crystal & space group & case & functional & remark & result \\
\hline
AuCuSn2 & No. 44 & - & PBE & - & N(E) within ~0.2 eV of EF 0.306 states/eV per atom \\
Ta3GeSi5 & No. 5 & - & WC & - & N(E) within ~0.2 eV of EF 0.339 states/eV per atom \\
LaSb2 & Cmce & (110) surface, 6.6 Å film & PBEsol & - & N(E) within ~0.2 eV of EF 0.385 states/eV per atom \\
Au2Cu & No. 164 & - & PBE & - & N(E) within ~0.2 eV of EF 0.283 states/eV per atom; Fermi-surface average of vF 11.49 10⁵ m/s \\
Ru & - & (0001) film, about 9 Å thick, with Fe for the outermost Ru & PBE & - & N(E) within ~0.2 eV of EF 1.478 states/eV per atom; spin polarization near EF -43.52 %; maximum spin magnetic moment on a single atom 2.606 μ_B \\
WMoN2 & No. 194 & (11-20)-oriented surface, 7.2 Å thick layer & PBE & - & N(E) within ~0.2 eV of EF 0.586 states/eV per atom \\
ZrP2 & No. 62 & (010)-oriented surface, 7.0 Å thick layer & revPBE & - & N(E) within ~0.2 eV of EF 0.288 states/eV per atom \\
Mg4Ag5Cd & P4/mmm & (110) surface, 9.5 Å film & r²SCAN+rVV10 & doubtful & N(E) within ~0.2 eV of EF 0.349 states/eV per atom \\
InGaNAs & No. 156 & - & r2SCAN & - & N(E) within ~0.2 eV of EF 0.090 states/eV per atom \\
CaNi2Si & P63/mmc & (10-10) surface, 3.4 Å film & PBEsol & doubtful: the k-mesh, or the interpolation on it, may be too coarse & N(E) within ~0.2 eV of EF 0.758 states/eV per atom \\
B2 HfCo & - & (110)-oriented surface, 11.0 Å thick layer & PBE & not the ground state & N(E) within ~0.2 eV of EF 0.602 states/eV per atom; spin polarization near EF 29.79 %; maximum spin magnetic moment on a single atom 0.995 μ_B \\
α-Bi2Pd & C2/m & (001) surface, 11.2 Å film & PBE & doubtful & N(E) within ~0.2 eV of EF 0.502 states/eV per atom \\
MnFeCl4 & C2/m & - & rev-vdW-DF2 & - & N(E) within ~0.2 eV of EF 0.670 states/eV per atom; spin polarization near EF -99.99 %; maximum spin magnetic moment on a single atom 4.410 μ_B \\
AuInSn2 & No. 123 & (110)-oriented surface, 9.7 Å thick layer & r2SCAN & doubtful & N(E) within ~0.2 eV of EF 0.439 states/eV per atom \\
Fe & No. 225 & (111)-oriented surface, 15.7 Å thick layer & PBEsol & doubtful & N(E) within ~0.2 eV of EF 1.823 states/eV per atom \\
Cr2PAs & No. 31 & (100)-oriented surface, 4.7 Å thick layer & PBE & doubtful & N(E) within ~0.2 eV of EF 0.513 states/eV per atom \\